DFT results

We ran HSE06 on cubic AgAl5S8 [#216] and found that its computed smallest direct gap is 2.40 eV.